Calculated properties

The etch step H2O2(g) → H2O (near the surface, with no covalent bond to it) + O (on the site's own Si and its neighbour Si), with the surface's Si-Si parted (the first reaction of H2O2 near the Si-Si back bond of (*O)(*Si)(*SiH)SiH; O inserted in one of its back bonds) on Si(100)-(2×1), with one H on each dimer atom (1.18 nm² cell) was studied in rev-vdW-DF2//r2SCAN+rVV10 (remark: r2SCAN+rVV10 missed its lab check on barriers; another bond may react more easily), where its Ea from the adsorbed state equals 0.37 eV, its transition-state energy vs. reactants at infinite separation equals 0.07 eV, its reverse activation barrier, Ea,rev equals 5.54 eV and its maximum energy climb along the reaction path, from any state to a later one equals 0.37 eV.

The reaction O-AlMe(OiPr)* + O3 → O-Al(OiPr)(CH2-OOOH)* (oxidant's insertion; following O-H* + AlMe2(OiPr) → O-AlMe(OiPr)* + CH4; the grafted Al is bonded to one O and one OH of the surface) on α-cristobalite SiO2(101) with 4.9 single silanols per nm² (1.63 nm² cell) was studied in rev-vdW-DF2//r2SCAN+rVV10 (remark: not checked against measurements; one determinant describes ozone poorly), where its Ea from the adsorbed state equals 0.68 eV, its saddle-point energy relative to the separated reactants equals 0.32 eV, its barrier for the reverse reaction equals 1.92 eV and its overall barrier height, largest energy difference between any state and a later, higher one equals 0.68 eV.

The reaction H* + H* → H2(g) (recombinative desorption) at neighbouring atoms of two dimers in one row (Si-H and Si-H) on otherwise clean (001) surface of Si0.5Ge0.5, 2×1 reconstructed (surface cell area 2.46 nm²) was studied in r2SCAN+rVV10 (remark: this method missed its lab check on barriers; one random arrangement of the alloy), where its forward activation energy equals 2.02 eV and its Eb,rev referenced to the adsorbed products equals 0.24 eV.